Calculated properties

At the TASK level, substitutional C on an O site with added F near the amorphous SiO$_{2}$/amorphous InGaZnO$_{4}$ interface (5.4 Å into the amorphous InGaZnO4 from interface 1) (remark: one site in one model; shallow levels aren't counted; includes a wider rearrangement of the stack) shows a stable charge state q at E$_{F}$ = E$_{V}$ (amorphous InGaZnO$_{4}$) of 5 e and a thermodynamically stable charge state for E$_{F}$ at the a-InGaZnO$_{4}$ CBM of 3 e.
At the TASK level, interstitial O near the interface of amorphous Al2O3 on amorphous InGaZnO4 (0.5 Å into the amorphous InGaZnO4 from interface 2, bonded to 1 O + 1 Zn at charge +2, bonded to 1 Al + 2 In + 1 Zn at charge -2) (remark: one site in one model; shallow levels aren't counted; includes a wider rearrangement of the stack; its depth differs with its charge) shows a stable charge state q at E$_{F}$ = E$_{V}$ (amorphous InGaZnO$_{4}$) of 1 e and a thermodynamically stable charge state for E$_{F}$ at the a-InGaZnO$_{4}$ CBM of -2 e.